Simulation summary

According to r2SCAN+rVV10, one NH3 molecule in borosilicate glass (Si₃₀B₈O₇₂ model, Si:B = 15:4) (at one cell's bottleneck, in a ring of 7 Si and 7 O atoms, centred 1.27 Å from the nearest atom of the undisturbed glass, closest contact H to O 1.86 Å, at the transition state) (remark: the glass is a bond-switching model; a lower path may be missing) has a Bader charge of the molecule of 0.04 e, a longest bond length in the molecule of 1.024 Å, a largest displacement of an atom of the glass of 1.37 Å and a strain energy of the glass of 2.75 eV. According to r2SCAN+rVV10, one HF molecule in a-GeS₂ (at one cell's bottleneck, in a ring of 8 Ge and 8 S atoms, centred 2.41 Å from the nearest atom of the undisturbed glass, closest contact H to S 1.97 Å, at the transition state) (remark: a learned potential made the glass) has a Bader charge of the molecule of -0.09 e, a bond length in the molecule of 0.959 Å, a largest displacement of an atom of the glass of 0.51 Å and a strain energy of the glass of 0.21 eV. At the r2SCAN+rVV10 level, one triplet O2 molecule in a-TiSi₂O₆ (at one cell's bottleneck, in a ring of 2 Ti, 4 Si and 6 O atoms, centred 1.97 Å from the nearest atom of the undisturbed glass, closest contact O to O 2.52 Å, at the transition state) (remark: a learned potential made the glass; the search can miss sites where the gas takes an electron or reacts) shows a Bader charge of the molecule of -0.06 e, a share of the free molecule's spin that stays on it of 0.98, a bond length in the molecule of 1.227 Å, a largest displacement of an atom of the glass of 0.69 Å and a strain energy of the glass of 0.35 eV. At the r2SCAN+rVV10 level, one triplet O2 molecule in a-Nb₂O₅ (most stable site in a single supercell, center 2.83 Å from the nearest unperturbed host atom, shortest guest–host distance d(O–Nb) = 2.82 Å, static) (remark: a learned potential made the glass; the search can miss sites where the gas takes an electron or reacts) shows a Bader charge of the molecule of -0.01 e, a share of the free molecule's spin that stays on it of 0.98, a bond length in the molecule of 1.223 Å, a largest displacement of an atom of the glass of 0.07 Å and a strain energy of the glass of 0.02 eV.